First-principles data

[PBE] TiCrCo2 [Fm-3m, No. 225]: magnetization M = 1.02 μB/atom
[r2SCAN+rVV10] YCuCdTe3 [R3m, No. 160]: formation energy from the elements = -0.85 eV/atom
[r2SCAN] MnTiSe2 [P-3m1, No. 164]: formation energy from the elements = -1.07 eV/atom
[G0W0@r2SCAN] cubic antiperovskite Rb3OBr: lowest direct r2SCAN+G0W0 bandgap = 2.32 eV, minimum direct gap minus fundamental gap from G0W0 on top of r2SCAN = 0.00 eV
[PBE] BaCaDy2Se4S [Cmcm] (remark: 4f moments left out): magnetization M = 0.00 μB/atom
[r2SCAN+U fit to orders] Cs2CrF4 [P4/mmm], transition: Néel: Curie-Weiss temperature from energy mapping = -220 K, spin-wave bandwidth (total-energy mapping method) = 26 meV, spin-wave velocity (total-energy mapping) = 15.3 km s⁻¹
[HSE06] BaBeSiO4 [F-43m, No. 216]: magnetization M = 0.00 μB/atom
[PBE] Y2Fe3Ir [P6_3/mmc, No. 194]: formation energy from the elements = -0.31 eV/atom